Calculated properties

We ran rev-vdW-DF2 on the CH3CH2C(O)CHCHCHC* + O* → CH3CH2C(O)CHCCHC* + OH* step on the (0001) surface of Ru and found that its TS C···H distance (bond cleavage) is 1.47 Å, its H-O bond length in the transition state (forming bond) is 1.24 Å, its magnitude of the TS imaginary frequency with the slab atoms held fixed is 1467 cm⁻¹, its net atomic Bader charges summed over the adsorbate in the transition state is -1.76 e and its zero-point energy correction to the forward activation energy is -0.14 eV.